DFT results

Calculations on Si-site Mn in sinoite (disilicon dinitride oxide) (charge 0, spin 3/2, about C1 symmetry, nucleus: N with 2 Si at 1.71 to 1.72 Å and 1 Mn at 1.82 Å, 1.82 Å from the atom with the most spin) with r2SCAN on HSE06 geometries (remark: in a test radical the isotropic part was over 25% off the all-electron value) yield an isotropic ¹⁴N hyperfine coupling a of -3.00 MHz and an axial ¹⁴N hyperfine coupling b (A∥ = a + 2b) of -1.32 MHz. With r2SCAN on HSE06 geometries, we obtain for a pair made of Ga-site Sn and a vacancy on the Ga sublattice in gallium nitride (GaN) (charge +1, spin 3/2, about Cs symmetry, nucleus: N with 3 Ga at 1.93 to 1.94 Å, with the most spin, mean of 2 alike) (remark: the ground state is unsure; in a test radical the isotropic part was over 25% off the all-electron value) an isotropic ¹⁴N hyperfine coupling a of 20.2 MHz and an axial ¹⁴N hyperfine coupling b (A∥ = a + 2b) of 12.6 MHz. With PBEsol on HSE06 geometries, we obtain for a pair made of antisite N on the B sublattice and antisite N on the B sublattice in h-boron nitride (at the measured lattice, charge -1, spin 1/2, about C1 symmetry, nucleus: N with 1 N at 1.40 Å and 1 B at 1.41 Å, 2.21 Å from the atom with the most spin) (remark: a lower, rearranged state exists) an isotropic ¹⁴N hyperfine coupling a of 43.2 MHz, an axial ¹⁴N hyperfine coupling b (A∥ = a + 2b) of 11.9 MHz, a quadrupole coupling eQVzz/h of ¹⁴N of 4.74 MHz and a net spin on the atom (in its Voronoi cell) of 0.220 electrons. Calculations on a pair made of Al-site Be and a vacancy on the Al sublattice in aluminum nitride (AlN) (charge -1, spin 3/2, about Cs symmetry, nucleus: N with 3 Al at 1.85 to 1.86 Å, 3.47 Å from the atom with the most spin, mean of 2 alike) with DD-PBE0 on HSE06 geometries (remark: a state with opposed spins is lower; the ground state is unsure) yield an isotropic ¹⁴N hyperfine coupling a of 10.1 MHz, an axial ¹⁴N hyperfine coupling b (A∥ = a + 2b) of 8.46 MHz, a quadrupole coupling eQVzz/h of ¹⁴N of 3.53 MHz and a net spin on the atom (in its Voronoi cell) of 0.546 electrons. With r2SCAN on HSE06 geometries, we obtain for Ir on Si's site in beta-Si3N4 (space group P63/m) (charge -1, spin 1, about Cs symmetry, nucleus: N with 3 Si at 1.71 to 1.75 Å, 4.51 Å from the atom with the most spin, mean of 2 alike) (remark: the ground state is unsure; in a test radical the isotropic part was over 25% off the all-electron value) an isotropic ¹⁴N hyperfine coupling a of 2.47 MHz and an axial ¹⁴N hyperfine coupling b (A∥ = a + 2b) of 0.38 MHz. With r2SCAN on HSE06 geometries, we obtain for a pair made of O-site N and O-site N in IGZO (InGaZnO4) (space group P2/m, #10) (Ga and Zn ordered in rows, charge +1, spin 1/2, on the O site with 2 Ga and 2 Zn at a mean 1.99 Å and the O site with 2 Ga and 2 Zn at a mean 1.99 Å, about C2h symmetry, nucleus: N with 1 N at 1.39 Å, 1 Ga at 1.85 Å and 2 Zn at 2.27 to 2.29 Å, part of the defect and with the most spin, mean of 2 alike) (remark: in a test radical the isotropic part was over 25% off the all-electron value) an isotropic ¹⁴N hyperfine coupling a of 28.2 MHz and an axial ¹⁴N hyperfine coupling b (A∥ = a + 2b) of 21.2 MHz. Calculations on a pair made of O-site F and O-site N in zirconium silicate (ZrSiO4) (space group I41/amd, #141) (charge -1, spin 1/2, about Cs symmetry, nucleus: N with 1 Si at 1.63 Å and 2 Zr at 2.06 to 2.15 Å, part of the defect, 4.63 Å from the atom with the most spin) with PBEsol on HSE06 geometries (remark: this charge is never the stable one) yield an isotropic ¹⁴N hyperfine coupling a of -0.02 MHz, an axial ¹⁴N hyperfine coupling b (A∥ = a + 2b) of 0.03 MHz, a quadrupole coupling eQVzz/h of ¹⁴N of 0.54 MHz and a net spin on the atom (in its Voronoi cell) of 0.000 electrons. Calculations on a pair made of Hf-site Al and O-site N in ordered Hf0.5Zr0.5O2 (space group Pc, #7) (polar orthorhombic phase, Hf and Zr in alternate (001) planes, charge +3, spin 1/2, on the O site with 2 Hf and 1 Zr at a mean 2.11 Å, about C1 symmetry, nucleus: N with 2 O at 1.32 to 1.34 Å and 1 Al at 1.94 Å, part of the defect and with the most spin) with HSE06 yield an isotropic ¹⁴N hyperfine coupling a of 44.0 MHz, an axial ¹⁴N hyperfine coupling b (A∥ = a + 2b) of 35.3 MHz, a quadrupole coupling eQVzz/h of ¹⁴N of 4.80 MHz, a field-gradient asymmetry η of 0.47, a net spin on the atom (in its Voronoi cell) of 0.578 electrons and a net s spin on the atom (in its PAW sphere) of 0.022 electrons.